Within hybrid DFT (HSE06), tetragonal Al4 Hf1 V2 (space group No. 139) is found to have a compression modulus of 143 GPa.
BaMg2Sb2 (space group I4/mmm) was studied in DFT-PBEsol, where its compression modulus equals 37 GPa.
hexagonal Ag2 Al1 Ga1 O4 (space group No. 187) was studied in PET-OMAD-S+D3(BJ) (machine-learned potential), where its compression modulus equals 166 GPa.
Within SevenNet-0 (machine-learned potential), monoclinic O6 Pb1 Sr2 Zr1 (space group No. 6) is found to have a compression modulus of 56 GPa.
tetragonal Bi1 Ge2 Sr1 (space group No. 123) was studied in PET-MAD-S 1.6 (machine-learned potential), where its compression modulus equals 49 GPa.
monoclinic Ag3 Bi1 O6 Tl2 (space group No. 12) was studied in MACE-MPA-0 (machine-learned potential), where its compression modulus equals 86 GPa.
Within DFT (r2SCAN), monoclinic Co3 Ir1 Pt8 (space group No. 12) is found to have a compression modulus of 252 GPa.
Within PET-MAD-S 1.6 (machine-learned potential), tetragonal calcium silicon nitride (CaSiN2) (space group No. 122) is found to have a compression modulus of 143 GPa.
tetragonal Ir1 Mo2 Rh1 (space group No. 139) was studied in MACE-MPA-0 (machine-learned potential), where its compression modulus equals 311 GPa.
orthorhombic C2 Nb1 Ti1 (space group No. 59) was studied in PET-OMAD-S (machine-learned potential), where its compression modulus equals 254 GPa.
Within PET-OMAD-S (machine-learned potential), orthorhombic Be1 S3 Zn2 (space group No. 44) is found to have a compression modulus of 81 GPa.
Within HISS, cubic C1 Sn3 Ta1 (space group No. 221) is found to have a compression modulus of 109 GPa.